First-principles data

We ran r2SCAN on tetragonal Al4FeN5 (I-4) and found that its mass per unit volume is 3.64 g/cm³, its formation energy with respect to competing phases is 77 meV atom⁻¹ and its cohesive energy per atom is 5.56 eV atom⁻¹.

When hexagonal vanadium monoxide (VO) (P-6m2) is calculated with r2SCAN+U, the mass per unit volume is 5.66 g/cm³ and the formation energy with respect to competing phases is 363 meV atom⁻¹. When VO (Fm-3m) is measured, the density is 5.6 g/cm³.

When orthorhombic Nb2Ti2O9 (Pmmn) is calculated with r2SCAN, the mass per unit volume is 3.82 g/cm³, the formation energy with respect to competing phases is 44 meV atom⁻¹ and the cohesive energy per atom is 6.72 eV atom⁻¹.

When LaNpO4 (R-3m) is calculated with r2SCAN+U, the mass per unit volume is 8.75 g/cm³ and the formation energy with respect to competing phases is -25 meV atom⁻¹.

When orthorhombic K5Te (Pmmn) is calculated with r2SCAN, the mass per unit volume is 1.45 g/cm³, the formation energy with respect to competing phases is 128 meV atom⁻¹, the cohesive energy per atom is 1.57 eV atom⁻¹ and the D(E_F) is 0.46 per eV per atom.

We ran r2SCAN+U on tetragonal Ni3CuO4 (I4/mmm) and found that its mass per unit volume is 6.83 g/cm³ and its formation energy with respect to competing phases is 53 meV atom⁻¹.

When Sb4TeSe5 (R-3m) is calculated with r2SCAN+rVV10, the mass per unit volume is 5.97 g/cm³, the formation energy with respect to competing phases is 34 meV atom⁻¹ and the cohesive energy per atom is 2.95 eV atom⁻¹.

We ran r2SCAN on LiSi2As3 (Cmc21) and found that its mass per unit volume is 3.68 g/cm³, its formation energy with respect to competing phases is 28 meV atom⁻¹ and its cohesive energy per atom is 3.52 eV atom⁻¹.

When trigonal SnMgBi2S5 (P3m1) is calculated with r2SCAN, the mass per unit volume is 5.40 g/cm³, the formation energy with respect to competing phases is 70 meV atom⁻¹ and the cohesive energy per atom is 3.35 eV atom⁻¹.

When cubic BiHf (P213) is calculated with r2SCAN, the mass per unit volume is 13.48 g/cm³, the formation energy with respect to competing phases is 23 meV atom⁻¹, the cohesive energy per atom is 4.55 eV atom⁻¹ and the D(E_F) is 0.42 per eV per atom.

We ran r2SCAN on MgTaVRhIr2Sb3 (Cm) and found that its mass per unit volume is 10.57 g/cm³, its formation energy with respect to competing phases is 18 meV atom⁻¹ and its cohesive energy per atom is 5.22 eV atom⁻¹.

We ran r2SCAN on tetragonal AlCo2B2 (I4/mmm) and found that its mass per unit volume is 6.05 g/cm³, its cohesive energy per atom is 5.26 eV atom⁻¹ and its D(E_F) is 0.488 per eV per atom.

When orthorhombic AuCu9Ca2 (Pmmm) is calculated with r2SCAN, the mass per unit volume is 7.70 g/cm³, the formation energy with respect to competing phases is 21 meV atom⁻¹, the cohesive energy per atom is 3.73 eV atom⁻¹ and the D(E_F) is 0.38 per eV per atom.

We ran r2SCAN+U on Cu2O3 (R-3c) and found that its mass per unit volume is 6.18 g/cm³ and its formation energy with respect to competing phases is 168 meV atom⁻¹.

When rhombohedral ordered In0.5Ga0.5Se (R3m) is calculated with r2SCAN+rVV10, the mass per unit volume is 5.30 g/cm³, the formation energy with respect to competing phases is 28 meV atom⁻¹ and the cohesive energy per atom is 3.41 eV atom⁻¹.

We ran r2SCAN+rVV10 on monoclinic Li2GeSe3 (Cc) and found that its mass per unit volume is 3.84 g/cm³, its formation energy with respect to competing phases is -3 meV atom⁻¹ and its cohesive energy per atom is 3.46 eV atom⁻¹.